DFT results

Formula, Symmetry, System, Functional, Remark, Result
double perovskite Sr2YTaO6, -, tantalum antisite on the yttrium site (Ta_Y), r²SCAN with HSE06 band edges, further charges may be stable, charge-state transition level (2+/+) referenced to the VBM 4.50 eV; charge-state transition level (2+/+) under the CBM 0.98 eV
monoclinic Gd(SO4)(OH), "P2_1/c, #14", "(001) surface, terminated by O over H, 2 O and S", r2SCAN, -, magnetic moment within the atomic spheres of the uppermost Gd atoms 6.88 Bohr magnetons